Calculated properties

Q: What does DFT-r2SCAN give for wurtzite-derived Mg2PN3 (under uniaxial strain of +1% in the [001] direction)?
A: The energy relative to the unstrained cell is 0.505 meV/atom and the uniaxial stress, positive in tension is 1.500 GPa.

Task: estimate the revM06 result for GaAlSe3 (space group R3c) (on the lattice of GaAlS3).
Answer: computed band gap 3.23 eV

Q: What does vdW-DF3-opt1 give for GeSbTe3 (space group No. 160)?
A: The density of states within about 0.2 eV of the Fermi level is 0.584 states/eV per atom.

Q: What does DFT-HSE06 give for Hg4LaCd (space group No. 123)?
A: The energy of formation is -0.26 eV per atom.

Q: What does WC give for ordered MgSe0.5Te0.5 (space group No. 123)?
A: The mean electron mass is 0.24 electron masses.

Q: What does DFT-HSE06 give for PbHfSe3 (space group No. 2)?
A: The volume is 29.5 Å³ per atom.

Task: estimate the DFT-r2SCAN result for delafossite CuGaO2 (uniaxial strain ∥ [0001]: +1.6%, transverse dimensions constant).
Answer: lowest optical phonon at the zone centre (negative if imaginary) 132.7 cm⁻¹, mean electronic relative permittivity 5.496, long-wavelength refractive index (mean over directions) 2.344 and birefringence (extraordinary less ordinary index) -0.289

Q: What does DFT-HSE06 give for ordered MgS0.5Te0.5 (space group No. 160) (remark: doubtful: it includes the strain energy of another functional's geometry)?
A: The energy of formation is -1.22 eV per atom.

Q: What does DFT-r2SCAN give for ordered Ba0.5Sr0.5Al0.5Ga1.5O4 (space group No. 143)?
A: The density is 4.884 g/cm³, the mean distance to the nearest neighbour is 1.936 Å, the lattice constant a is 5.353 Å, the lattice constant c is 8.069 Å, the mean distance from Al to its 4 nearest neighbours is 1.762 Å and the mean distance from Ga to its 4 nearest neighbours is 1.838 Å.

Task: estimate the DFT-HSE06 result for BaCo2F6 (space group No. 162) (under uniaxial strain of +1.6% in the [11-20] direction).
Answer: computed band gap 5.07 eV

Task: estimate the DFT-PBEsol result for ordered Si0.5Ge0.5N (space group No. 31).
Answer: volume 13.6 Å³ per atom

Task: estimate the DFT (LDA) result for Ta3Sn (space group No. 65).
Answer: density of states within about 0.4 eV of the Fermi level 0.692 states/eV per atom

Q: What does DFT-HSE06 give for Y2BiO2 (space group No. 139) (ε_biax = +2.4% in the (100) plane)?
A: The lowest optical phonon at the zone centre (negative if imaginary) is 49.95 cm⁻¹.

Q: What does DFT-r2SCAN give for ordered PbSe0.25Te0.75 (space group No. 65)?
A: The lattice constant a is 9.117 Å, the lattice constant b is 12.89 Å, the lattice constant c is 4.560 Å, the density is 7.995 g/cm³ and the mean distance to the nearest neighbour is 3.188 Å.

Task: estimate the DFT-HSE06 result for Heusler TiFe2Sn (space group Fm-3m) (+5.4% shear strain between [001] and [110]).
Answer: lowest optical phonon at the zone centre (negative if imaginary) 230.1 cm⁻¹

Task: estimate the DFT-r2SCAN result for HP3-SiS2 (under uniaxial strain of +0.5% in the [100] direction).
Answer: lowest optical phonon at the zone centre (negative if imaginary) 124.2 cm⁻¹